{"compound": "monoclinic HfO2", "space_group": "P21/c", "system": "La on Hf's site next to W on Hf's site, charge -1, spin 1, about C1 symmetry, nucleus: O with 1 W at 2.00 Å, 1 Hf at 2.03 Å and 1 La at 2.41 Å, 2.0 Å from the atom with the most spin", "method": "DFT-HSE06", "¹⁷O A-tensor eigenvalue of smallest magnitude [MHz]": 0.94, "intermediate-magnitude principal value of the ¹⁷O hyperfine tensor [MHz]": 4.78, "¹⁷O principal hyperfine coupling constant (largest in magnitude) [MHz]": -5.00, "core-polarization contribution to the ¹⁷O isotropic hyperfine coupling constant [MHz]": 1.75}